Crystal	Space group	System	Theory	Remark	Result
NaCl-type GaN with Lu substituting 50% of the cations	-	zero external stress, random alloy modelled by one Ga₂₄Lu₂₄N₄₈ SQS	r2SCAN+rVV10	-	CN_eff(Ga) 4.9; average first-shell bond length of Ga 2.126 Å; CN_eff(Lu) 5.8; average first-shell bond length of Lu 2.305 Å; CN_eff(N) 5.2; average first-shell bond length of N 2.207 Å
4-layer stack of H-MoTe2 in AbA BcB AbA BcB stacking	-	bottom-up stacking notation, uppercase anions	HSE06 on r2SCAN+rVV10 geometries	not checked against measurements	calculated band-gap energy 1.37 eV
amorphous In-Ga-Zn oxide (In:Ga:Zn = 1:1:4)	-	O atom (bonded to 1 Ga and 3 Zn; 2.79 Å from the defect) at an O vacancy holding one H (charge -1; as H on metal; the missing O was bonded to 4 Zn; nearest metals Zn at 1.1 Å, Zn at 1.6 Å, Zn at 2.2 Å, Zn at 3.2 Å and Zn at 3.3 Å)	r²SCAN	not checked against measurements; a learned potential made the glass; metals trap two of the electrons, and in HSE06 such forms are almost never as stable as charge +1; includes a lasting rearrangement of the glass; without the cell's charged background, about 0.2 eV higher per unit of positive charge; with the core hole its sign may differ	initial-state O 1s core-level binding energy shift relative to the O average in the defect-free film 0.31 eV; initial-state ΔBE(O 1s) vs. the same atom without the defect 0.33 eV
silicon carbodiimide nitride	Aea2	point defect Oᵢ	r²SCAN	this charge state isn't settled	nearest-neighbour distance dNN of O (neighbour: N), charge +1 1.37 Å